formula  symmetry  case  functional  tantalum vacancy energy E_vac with the random-phase approximation (RPA) correction [eV]
Mn2TaSe6  P-31m  neutral Ta vacancy  r2SCAN with the RPA's correction  4.77